Computed values

formula & space group & theory & remark & result \\
\hline
orthorhombic Hf4NbMo & Cmmm, #65 & SevenNet-0 (machine-learned potential) & doubtful: it relaxed to a cell whose proportions differ from the given one's by over 8% & ΔHf 0.02 eV atom⁻¹ \\
monoclinic K2CdThTe4 & P2/m, #10 & hybrid DFT (HSE06) & - & calculated minimum direct band gap 1.744 eV \\
hexagonal CaYPt4Zn2 & P-6m2, #187 & DFT (r2SCAN) & - & ΔHf -0.90 eV atom⁻¹ \\
beta-AgAlO2 & - & DFT-PBEsol & - & ΔHf -1.88 eV atom⁻¹ \\